| Crystal | Space group | System | Functional | Surface energy [J/m2] |
|---|---|---|---|---|
| YNiIn | P-62m | (10-10) slab, 6.4-Å-thick slab | PET-OMat-S (machine-learned potential) | 1.23 |